Relaxed structures from a DFT study of interstitial O near the interface of Al2O3 on Ge(001)

They can include metastable forms and reference structures, such as a clean host or a free molecule. Learned potentials proposed many of the starting structures, and made any amorphous part.

A periodic cell (Al52Ge96H4O91), relaxed in r2SCAN:
243
Lattice="11.3521 0 0 0 11.3521 0 0.9681 0.4424 29.8057" pbc="T T T"
O 8.517 8.744 0.077
Ge 5.091 10.575 0.292
Ge 2.106 2.075 0.423
Ge 4.432 4.256 0.45
Ge 7.51 1.411 0.655
Ge 10.566 4.831 0.717
Ge 1.048 6.499 0.784
Ge 7.445 7.442 0.812
Ge 9.878 9.688 0.882
Ge 3.534 0.55 1.657
Ge 5.972 2.906 1.892
Ge 0.303 3.003 1.903
Ge 3.069 5.733 1.928
Ge 5.806 8.812 1.939
O 2.015 10.992 2.014
Ge 8.789 5.791 2.066
Ge 0.115 8.338 2.103
Ge 8.772 0.05 2.183
Ge 4.447 7.258 3.3
Ge 10.273 1.541 3.38
Ge 1.744 4.298 3.445
Ge 7.298 4.372 3.353
Ge 1.471 9.932 3.368
Ge 4.642 1.588 3.511
Ge 7.314 9.989 3.52
Ge 10.084 7.126 3.635
Ge 8.778 2.958 4.769
Ge 5.896 5.836 4.758
Ge 3.071 8.653 4.77
Ge 0.247 0.109 4.859
Ge 5.966 0.102 4.908
Ge 3.123 2.919 4.891
Ge 0.284 5.712 4.87
Ge 8.72 8.613 4.966
Ge 4.519 4.407 6.24
Ge 1.663 7.224 6.236
Ge 4.492 10.036 6.246
Ge 1.697 1.494 6.289
Ge 7.389 1.55 6.269
Ge 10.186 4.332 6.259
Ge 7.297 7.174 6.303
Ge 10.165 10.071 6.298
Ge 8.774 0.135 7.72
Ge 11.6 2.927 7.678
Ge 5.945 2.981 7.658
Ge 3.091 5.809 7.662
Ge 8.774 5.764 7.671
Ge 5.898 8.631 7.685
Ge 11.592 8.625 7.674
Ge 3.112 11.438 7.696
Ge 4.534 1.535 9.094
Ge 10.205 1.537 9.127
Ge 1.669 4.376 9.086
Ge 7.377 4.357 9.095
Ge 4.495 7.218 9.094
Ge 10.174 7.199 9.11
Ge 1.67 10.035 9.081
Ge 7.334 10.051 9.108
Ge 3.062 2.92 10.504
Ge 8.776 2.946 10.532
Ge 5.958 5.808 10.457
Ge 11.618 5.794 10.536
Ge 3.067 8.624 10.494
Ge 8.754 8.629 10.528
Ge 5.967 11.5 10.546
Ge 11.644 11.471 10.5
Ge 4.532 4.377 11.812
Ge 10.222 4.33 11.946
Ge 7.318 7.197 11.948
Ge 4.473 10.064 11.871
Ge 10.199 10.095 11.883
Ge 1.659 1.506 11.999
Ge 7.408 1.547 12.012
Ge 1.668 7.254 11.967
Ge 3.15 5.764 13.246
Ge 5.909 3.032 13.301
Ge 8.799 5.767 13.316
Ge 5.842 8.658 13.296
Ge 11.598 8.752 13.349
Ge 3.112 11.42 13.392
Ge 8.923 11.5 13.413
Ge 11.529 2.853 13.452
Ge 1.781 4.302 14.633
Ge 7.327 10.078 14.6
Ge 4.631 1.48 14.718
Ge 4.451 7.195 14.745
Ge 10.17 7.289 14.677
Ge 7.427 4.312 14.768
Ge 1.616 10.144 14.915
Ge 10.106 1.613 15.145
Ge 11.744 5.869 15.828
Ge 6.43 0.486 15.979
Ge 6.242 6.052 15.98
Ge 8.542 8.568 16.018
Ge 3.095 2.785 16.093
Ge 2.76 8.352 16.145
Ge 7.918 2.466 16.367
Ge 0.554 0.436 16.563
O 7.451 7.23 16.665
O 1.474 7.053 16.816
H 11.024 5.178 16.998
O 1.758 1.903 17.081
O 6.37 3.135 17.368
O 9.095 9.495 17.363
H 5.918 11.524 17.373
O 3.577 9.117 17.452
O 3.574 3.543 17.635
O 5.76 5.846 17.71
O 8.7 2.322 18.049
O 11.701 10.999 18.083
O 6.47 9.151 18.182
Al 5.241 4.219 18.388
Al 6.591 7.344 18.537
Al 1.838 3.144 18.566
Al 0.988 6.756 18.584
Al 4.776 9.172 18.677
O 1.685 5.087 18.803
Al 7.048 2.412 18.974
O 11.408 3.058 18.972
Al 8.345 9.367 18.974
O 5.775 1.278 19.212
O 1.271 8.326 19.183
O 10.747 6.205 19.322
O 8.135 7.572 19.377
Al 11.696 9.778 19.381
Al 9.866 2.217 19.528
O 5.054 7.676 19.569
O 6.606 3.956 19.718
O 4.361 4.769 19.82
O 10.059 9.161 19.821
O 4.451 10.394 19.912
Al 11.198 4.577 20.028
O 7.705 10.654 20.031
O 2.488 3.006 20.218
Al 6.02 11.288 20.205
O 8.106 1.887 20.341
Al 2.707 4.925 20.328
Al 9.782 7.434 20.316
O 10.263 0.693 20.548
O 9.768 3.736 20.676
O 1.356 10.697 20.691
Al 5.623 4.423 21.127
O 2.96 6.575 21.076
Al 3.096 10.478 21.081
O 1.059 4.97 21.277
Al 4.53 7.5 21.265
Al 8.541 11.662 21.339
Al 8.41 3.115 21.605
Al 11.618 0.441 21.651
O 5.656 6.122 21.688
O 11.171 7.388 21.707
O 8.779 6.976 21.805
Al 2.727 2.388 21.866
Al 1.4 6.621 21.916
O 3.455 0.653 22.009
O 3.514 8.997 21.999
O 6.271 11.523 21.978
O 4.57 3.293 22.053
O 6.25 8.511 22.091
O 0.97 1.893 22.322
O 7.261 4.205 22.334
Al 7.076 6.975 22.27
O 8.818 1.664 22.569
O 8.505 10.337 22.665
Al 10.042 7.111 23.044
Al 4.917 0.603 23.053
Al 6.767 9.863 23.096
O 11.275 10.892 23.159
O 2.581 3.249 23.492
O 1.724 6.713 23.579
Al 4.303 3.458 23.803
Al 3.855 9.078 23.758
O 7.403 6.435 23.94
O 5.125 10.38 23.859
Al 9.759 10.252 23.964
Al 0.906 2.687 24.051
Al 7.12 4.578 24.095
O 10.385 5.786 24.212
O 10.011 8.462 24.171
O 4.843 1.83 24.306
Al 8.876 1.827 24.282
O 4.455 7.599 24.344
O 10.302 2.888 24.423
O 5.312 4.771 24.513
O 7.388 2.756 24.577
O 2.599 10.032 24.643
Al 1.054 10.92 24.565
Al 12.131 5.929 24.708
O 7.158 9.114 24.817
O 9.041 11.564 25.002
O 1.325 1.237 25.069
O 0.871 4.244 25.168
Al 9.947 4.4 25.379
Al 4.914 6.351 25.406
Al 7.664 7.462 25.358
O 11.242 10.065 25.599
O 8.169 4.714 25.667
Al 10.731 8.27 25.936
Al 5.194 1.474 26.048
O 12.017 6.988 26.122
Al 6.441 9.976 26.246
O 6.597 11.734 26.178
Al 7.325 3.24 26.334
O 6.355 6.874 26.446
O 9.061 7.64 26.403
Al 3.256 10.159 26.377
O 3.744 0.585 26.458
O 2.769 3.105 26.637
O 3.77 5.908 26.681
Al 2.145 1.441 26.791
O 5.675 2.983 26.816
Al 8.416 11.675 26.75
O 8.527 2.144 26.934
Al 0.915 3.842 26.943
O 2.769 8.507 26.94
O 4.902 9.579 26.925
O 10.457 4.054 27.039
Al 2.13 6.853 27.248
O 7.932 9.957 27.311
O 1.721 10.978 27.267
O 11.955 2.18 27.506
Al 11.301 10.566 27.46
Al 3.457 4.386 27.555
O 10.014 11.739 27.593
O 10.728 8.902 27.665
Al 10.162 2.276 27.771
O 1.772 5.108 27.832
Al 8.996 8.666 27.939
Al 6.419 6.804 28.248
Al 3.898 8.596 28.401
H 5.64 10.491 28.754
O 6.347 5.177 28.883
O 8.002 7.468 28.881
O 2.644 1.387 28.96
O 2.497 7.36 28.96
O 5.229 7.716 29.041
H 10.967 5.003 29.143
Al 2.184 11.054 29.064
O 3.963 3.882 29.281
O 11.812 10.764 29.344
O 9.657 2.613 29.445
O 3.395 9.937 29.391
O 7.436 0.706 29.567

A periodic cell (Al52Ge96H4O91, charge -1, net moment 1 μB), relaxed in r2SCAN:
243
Lattice="11.3521 0 0 0 11.3521 0 0.9681 0.4424 29.8057" pbc="T T T"
O 8.569 8.724 0.071
Ge 5.116 10.788 0.208
Ge 2.103 1.98 0.507
Ge 4.414 4.232 0.471
Ge 7.535 1.516 0.623
Ge 10.602 4.883 0.711
Ge 1.089 6.538 0.805
Ge 7.488 7.402 0.798
Ge 9.919 9.703 0.872
Ge 6.034 9.097 1.694
Ge 3.385 0.292 1.821
Ge 0.274 3.006 1.866
Ge 5.994 2.951 1.913
Ge 3.024 5.643 1.975
Ge 8.803 0.103 2.129
Ge 8.863 5.832 2.105
Ge 0.27 8.47 2.083
O 4.53 8.554 2.434
Ge 1.797 10.107 3.231
Ge 10.279 1.57 3.367
Ge 7.335 4.421 3.376
Ge 4.625 1.586 3.461
Ge 1.694 4.243 3.463
Ge 4.203 7.142 3.494
Ge 7.387 10.072 3.509
Ge 10.191 7.234 3.615
Ge 0.352 0.127 4.744
Ge 8.765 2.956 4.776
Ge 5.932 5.873 4.777
Ge 5.948 0.114 4.883
Ge 3.145 2.924 4.888
Ge 0.283 5.725 4.878
Ge 2.928 8.634 4.909
Ge 8.767 8.662 4.95
Ge 4.532 4.434 6.237
Ge 4.488 10.023 6.239
Ge 10.238 10.119 6.25
Ge 1.711 1.508 6.28
Ge 7.373 1.553 6.267
Ge 10.177 4.341 6.256
Ge 1.587 7.205 6.347
Ge 7.335 7.22 6.299
Ge 8.802 0.15 7.68
Ge 0.256 2.941 7.67
Ge 5.931 2.984 7.657
Ge 3.091 5.801 7.68
Ge 8.777 5.78 7.675
Ge 11.54 8.641 7.719
Ge 5.914 8.652 7.687
Ge 3.117 11.441 7.691
Ge 4.527 1.544 9.101
Ge 10.208 1.55 9.118
Ge 1.674 4.375 9.101
Ge 7.368 4.367 9.089
Ge 4.504 7.227 9.09
Ge 10.146 7.21 9.147
Ge 1.668 10.044 9.085
Ge 7.36 10.072 9.096
Ge 5.973 0.155 10.535
Ge 3.048 2.909 10.513
Ge 8.774 2.956 10.525
Ge 5.952 5.812 10.46
Ge 11.614 5.798 10.54
Ge 3.069 8.629 10.493
Ge 8.728 8.634 10.548
Ge 11.64 11.48 10.502
Ge 4.523 4.376 11.81
Ge 4.479 10.071 11.868
Ge 10.193 10.1 11.887
Ge 1.65 1.509 12.015
Ge 7.404 1.555 12.009
Ge 10.217 4.336 11.95
Ge 7.302 7.202 11.964
Ge 1.668 7.26 11.969
Ge 3.142 5.763 13.249
Ge 5.905 3.037 13.301
Ge 8.786 5.765 13.315
Ge 5.823 8.654 13.302
Ge 11.596 8.755 13.353
Ge 3.104 11.416 13.386
Ge 8.911 11.502 13.417
Ge 11.51 2.85 13.459
Ge 1.766 4.301 14.635
Ge 7.311 10.077 14.602
Ge 4.624 1.481 14.71
Ge 10.16 7.288 14.671
Ge 7.433 4.303 14.777
Ge 4.442 7.191 14.754
Ge 1.623 10.142 14.923
Ge 10.098 1.61 15.159
Ge 11.722 5.862 15.828
Ge 6.409 0.48 15.982
Ge 6.238 6.044 15.976
Ge 8.536 8.568 16.012
Ge 3.087 2.783 16.088
Ge 2.751 8.343 16.153
Ge 7.922 2.443 16.369
Ge 0.551 0.425 16.566
O 7.442 7.231 16.671
O 1.448 7.049 16.825
H 11.003 5.172 17
O 1.757 1.899 17.089
O 6.371 3.129 17.379
O 9.097 9.487 17.364
H 5.861 11.484 17.352
O 3.568 9.102 17.47
O 3.572 3.543 17.633
O 5.758 5.843 17.71
O 8.701 2.314 18.063
O 11.708 10.992 18.093
O 6.477 9.155 18.188
Al 5.243 4.216 18.383
Al 6.599 7.342 18.522
Al 1.843 3.14 18.56
Al 0.98 6.752 18.581
Al 4.782 9.172 18.675
O 1.683 5.085 18.807
Al 7.051 2.416 18.981
O 11.413 3.054 18.978
Al 8.346 9.368 18.972
O 5.772 1.292 19.239
O 1.27 8.312 19.203
O 10.743 6.198 19.325
O 8.136 7.571 19.38
Al 11.701 9.771 19.384
Al 9.867 2.217 19.529
O 5.064 7.676 19.567
O 6.62 3.967 19.72
O 4.368 4.767 19.821
O 10.06 9.161 19.822
O 4.461 10.393 19.915
Al 11.205 4.574 20.029
O 7.713 10.657 20.036
O 2.497 3.007 20.216
Al 6.029 11.291 20.209
Al 2.711 4.924 20.323
Al 9.784 7.433 20.312
O 8.107 1.89 20.355
O 10.266 0.697 20.551
O 9.776 3.735 20.681
O 1.365 10.697 20.693
Al 5.634 4.428 21.123
O 2.968 6.572 21.073
Al 3.105 10.477 21.081
O 1.064 4.972 21.28
Al 4.534 7.497 21.256
Al 8.547 11.668 21.348
Al 11.628 0.449 21.645
Al 8.419 3.118 21.611
O 5.662 6.127 21.691
O 11.178 7.392 21.699
O 8.788 6.978 21.807
Al 2.743 2.389 21.86
Al 1.406 6.628 21.907
O 3.465 0.653 22.009
O 3.524 8.992 21.997
O 6.284 11.524 21.984
O 4.594 3.289 22.052
O 6.262 8.518 22.099
O 0.982 1.903 22.311
O 7.278 4.222 22.332
Al 7.085 6.981 22.267
O 8.829 1.671 22.58
O 8.517 10.343 22.674
Al 10.056 7.12 23.04
Al 4.927 0.606 23.054
Al 6.778 9.871 23.104
O 11.286 10.904 23.153
O 2.599 3.258 23.478
O 1.73 6.739 23.569
Al 4.319 3.462 23.802
Al 3.866 9.074 23.755
O 7.41 6.45 23.939
O 5.128 10.381 23.856
Al 0.921 2.706 24.036
Al 9.776 10.264 23.972
Al 7.129 4.594 24.089
O 10.406 5.803 24.214
O 10.031 8.471 24.163
O 4.854 1.833 24.308
Al 8.888 1.844 24.294
O 10.317 2.91 24.416
O 4.457 7.601 24.365
O 5.323 4.779 24.512
O 7.394 2.775 24.567
O 2.604 10.028 24.634
Al 1.067 10.931 24.556
Al 0.804 5.946 24.709
O 7.167 9.128 24.829
O 1.347 1.251 25.043
O 9.048 11.576 25.005
O 0.908 4.259 25.154
Al 9.956 4.422 25.372
Al 4.928 6.351 25.422
Al 7.673 7.473 25.36
O 11.235 10.086 25.58
O 8.18 4.732 25.658
Al 10.751 8.274 25.928
Al 5.205 1.482 26.052
O 12.05 6.998 26.128
O 6.612 0.393 26.185
Al 7.334 3.259 26.323
Al 6.457 9.985 26.267
O 9.079 7.654 26.39
Al 3.266 10.16 26.361
O 3.752 0.593 26.454
O 6.371 6.882 26.451
O 2.796 3.12 26.63
O 3.796 5.9 26.703
Al 2.157 1.462 26.761
O 5.689 2.994 26.81
Al 8.422 11.699 26.756
O 8.563 2.175 26.887
Al 0.944 3.865 26.931
O 4.904 9.604 26.914
O 10.486 4.091 27.022
O 2.776 8.526 26.97
O 1.715 10.993 27.215
Al 2.174 6.853 27.269
O 7.947 9.969 27.333
Al 11.292 10.587 27.44
O 11.965 2.195 27.46
O 10.014 0.413 27.595
Al 3.49 4.37 27.597
O 10.746 8.916 27.646
Al 10.182 2.312 27.75
O 1.799 5.109 27.848
Al 9.02 8.665 27.939
Al 6.433 6.831 28.259
Al 3.923 8.63 28.431
H 5.516 10.796 28.688
O 6.264 5.207 28.874
O 8.06 7.425 28.86
O 2.627 1.394 28.955
O 2.611 7.324 28.977
O 5.323 7.843 29.036
Al 2.168 11.067 28.988
H 10.974 5.1 29.142
O 3.987 3.8 29.317
O 11.808 10.789 29.3
O 7.365 1.004 29.428
O 9.701 2.693 29.416
O 3.35 9.958 29.417

A periodic cell (Al52Ge96H4O91, charge -1, net moment 1 μB), relaxed in r2SCAN:
243
Lattice="11.3521 0 0 0 11.3521 0 0.9681 0.4424 29.8057" pbc="T T T"
O 8.473 8.795 0.036
Ge 2.053 2.063 0.428
Ge 5.015 10.612 0.396
Ge 4.401 4.272 0.452
Ge 7.468 1.444 0.664
Ge 10.594 4.926 0.724
Ge 1.084 6.583 0.794
Ge 7.428 7.488 0.819
Ge 9.833 9.738 0.84
Ge 3.35 0.494 1.75
Ge 5.965 2.947 1.901
Ge 0.279 3.058 1.879
Ge 3.079 5.752 1.957
Ge 0.189 8.509 2.018
Ge 5.792 8.824 1.989
Ge 8.843 5.897 2.08
Ge 8.753 0.091 2.181
Ge 1.579 10.413 2.91
Ge 7.396 4.383 3.341
Ge 10.277 1.579 3.366
Ge 1.76 4.301 3.443
Ge 4.59 7.138 3.35
Ge 4.625 1.599 3.491
Ge 7.335 10.003 3.535
Ge 10.194 7.255 3.615
O 2.968 9.619 3.669
Ge 0.345 0.174 4.758
Ge 8.82 2.969 4.771
Ge 6.03 5.777 4.794
Ge 5.973 0.116 4.906
Ge 3.172 2.958 4.897
Ge 0.325 5.751 4.852
Ge 3.37 8.466 4.967
Ge 8.782 8.663 4.976
Ge 10.242 4.35 6.248
Ge 10.271 10.123 6.248
Ge 1.764 1.512 6.278
Ge 7.424 1.559 6.258
Ge 4.586 4.419 6.262
Ge 1.7 7.213 6.269
Ge 7.388 7.19 6.32
Ge 4.629 10.03 6.362
Ge 8.848 0.155 7.685
Ge 0.311 2.943 7.671
Ge 5.989 2.974 7.668
Ge 3.148 5.81 7.677
Ge 8.841 5.771 7.687
Ge 0.281 8.648 7.662
Ge 3.161 11.442 7.71
Ge 6.031 8.636 7.766
Ge 4.585 1.541 9.11
Ge 10.251 1.559 9.12
Ge 1.729 4.38 9.098
Ge 7.42 4.365 9.099
Ge 4.552 7.226 9.109
Ge 10.236 7.218 9.117
Ge 1.709 10.043 9.088
Ge 7.454 10.077 9.141
Ge 3.103 2.914 10.513
Ge 8.817 2.955 10.538
Ge 5.997 5.805 10.469
Ge 11.667 5.799 10.537
Ge 3.109 8.631 10.501
Ge 6.022 11.501 10.549
Ge 11.678 11.48 10.499
Ge 8.822 8.629 10.552
Ge 4.567 4.376 11.822
Ge 4.518 10.073 11.875
Ge 10.247 10.102 11.902
Ge 1.693 1.513 12.006
Ge 7.445 1.554 12.022
Ge 10.261 4.344 11.951
Ge 7.358 7.205 11.953
Ge 1.708 7.259 11.976
Ge 5.939 3.032 13.314
Ge 3.178 5.761 13.255
Ge 8.821 5.763 13.315
Ge 5.862 8.647 13.293
Ge 11.636 8.752 13.364
Ge 3.134 11.415 13.385
Ge 8.949 11.497 13.424
Ge 11.543 2.845 13.452
Ge 1.792 4.299 14.632
Ge 7.338 10.075 14.597
Ge 4.644 1.479 14.719
Ge 10.185 7.29 14.675
Ge 7.462 4.31 14.783
Ge 4.47 7.198 14.755
Ge 1.65 10.146 14.927
Ge 10.12 1.619 15.159
Ge 11.738 5.852 15.823
Ge 6.432 0.474 15.979
Ge 6.254 6.043 15.977
Ge 8.549 8.564 16.016
Ge 3.095 2.778 16.092
Ge 2.76 8.336 16.151
Ge 7.933 2.446 16.366
Ge 0.558 0.423 16.567
O 7.454 7.229 16.676
O 1.452 7.043 16.827
H 11.017 5.156 16.991
O 1.761 1.899 17.093
O 6.364 3.132 17.374
O 9.092 9.488 17.372
H 5.894 11.467 17.351
O 3.557 9.098 17.477
O 3.567 3.547 17.635
O 5.759 5.843 17.71
O 8.694 2.316 18.062
O 11.704 10.988 18.092
O 6.466 9.15 18.188
Al 5.233 4.218 18.38
Al 6.59 7.34 18.523
Al 1.832 3.141 18.557
Al 0.968 6.75 18.578
Al 4.773 9.17 18.678
O 1.668 5.083 18.808
Al 7.034 2.416 18.971
O 11.4 3.052 18.976
Al 8.329 9.368 18.973
O 5.751 1.297 19.233
O 1.252 8.309 19.208
O 10.729 6.199 19.324
O 8.123 7.571 19.383
Al 11.683 9.768 19.382
Al 9.853 2.217 19.525
O 5.052 7.673 19.568
O 6.605 3.963 19.724
O 4.353 4.771 19.816
O 10.044 9.162 19.83
O 4.444 10.394 19.913
Al 11.19 4.573 20.024
O 7.69 10.658 20.032
O 2.48 3.008 20.215
Al 6.007 11.297 20.205
O 8.088 1.886 20.345
Al 2.697 4.923 20.323
Al 9.767 7.432 20.313
O 10.246 0.696 20.546
O 9.756 3.736 20.674
O 1.344 10.697 20.692
Al 5.611 4.429 21.121
O 2.949 6.57 21.079
Al 3.083 10.48 21.072
Al 8.53 0.316 21.337
O 1.046 4.968 21.279
Al 4.514 7.498 21.256
Al 11.604 0.445 21.641
Al 8.39 3.122 21.595
O 5.639 6.126 21.694
O 11.154 7.386 21.707
O 8.761 6.977 21.806
Al 2.712 2.392 21.86
Al 1.384 6.621 21.91
O 3.436 0.657 22.004
O 3.497 8.996 21.989
O 6.252 11.523 21.983
O 4.559 3.299 22.051
O 6.232 8.519 22.094
O 0.952 1.901 22.311
O 7.252 4.219 22.332
Al 7.059 6.984 22.267
O 8.799 1.674 22.567
O 8.488 10.343 22.665
Al 4.895 0.61 23.05
Al 10.024 7.116 23.04
Al 6.746 9.877 23.094
O 11.252 10.901 23.147
O 2.563 3.26 23.481
O 1.704 6.722 23.574
Al 3.833 9.081 23.744
Al 4.284 3.47 23.798
O 7.379 6.451 23.94
O 5.094 10.386 23.856
Al 0.883 2.704 24.035
Al 9.741 10.261 23.966
Al 7.099 4.594 24.088
O 10.365 5.798 24.214
O 9.985 8.466 24.166
O 4.818 1.839 24.301
Al 8.848 1.843 24.277
O 10.276 2.904 24.417
O 4.428 7.61 24.352
O 5.292 4.783 24.508
O 7.358 2.771 24.57
O 2.568 10.033 24.622
Al 1.028 10.93 24.55
Al 12.113 5.94 24.707
O 7.129 9.131 24.819
O 1.302 1.25 25.044
O 9.006 11.579 24.991
O 0.854 4.254 25.158
Al 9.919 4.414 25.375
Al 4.898 6.361 25.408
Al 7.64 7.481 25.358
O 11.197 10.082 25.573
O 8.142 4.728 25.661
Al 10.705 8.274 25.931
Al 5.161 1.485 26.044
O 12.002 6.999 26.121
O 6.563 0.394 26.172
Al 7.29 3.258 26.325
Al 6.409 9.987 26.254
Al 3.227 10.165 26.349
O 3.71 0.594 26.441
O 6.333 6.896 26.448
O 9.037 7.655 26.403
O 2.749 3.118 26.623
O 3.753 5.911 26.676
Al 8.377 11.692 26.734
Al 2.115 1.461 26.759
O 5.64 2.998 26.805
O 8.492 2.162 26.918
Al 0.891 3.858 26.935
O 2.734 8.529 26.943
O 4.864 9.606 26.924
O 10.432 4.074 27.031
Al 2.129 6.858 27.248
O 1.678 10.99 27.21
O 7.902 9.972 27.307
Al 11.254 10.589 27.428
O 11.921 2.19 27.473
Al 3.447 4.385 27.56
O 10.707 8.921 27.649
O 9.972 11.759 27.567
Al 10.127 2.293 27.759
O 1.758 5.114 27.825
Al 8.973 8.686 27.945
Al 6.4 6.839 28.256
Al 3.878 8.631 28.405
O 2.602 1.4 28.929
O 6.276 5.205 28.858
O 7.995 7.471 28.885
H 5.571 10.522 28.855
O 2.563 7.332 28.95
O 5.245 7.802 29.037
Al 2.126 11.075 28.982
H 10.994 5.105 29.148
O 3.95 3.856 29.286
O 11.759 10.825 29.291
O 9.614 2.617 29.426
O 3.295 9.948 29.41
O 7.346 0.745 29.62
